DFT results

Rb3YbV2O8 in P-3m1, #164 / DFT (r2SCAN) / mean net atomic charge of Rb from Bader analysis 0.87 e / mean net atomic charge of Yb from Bader analysis 2.22 e / mean net atomic charge of V from Bader analysis 2.23 e / mean net atomic charge of O from Bader analysis -1.16 e